CH2 adsorbed on Ir(111) precovered with 1.9 (MeCp) per nm², 1.61 nm² cell by r²SCAN+rVV10//rev-vdW-DF2 (remark: the same calculation in rev-vdW-DF2 missed its lab check on clean surfaces; an adsorbed state may be short-lived) → E_form using CH4 gas and H2 gas as references 0.76 eV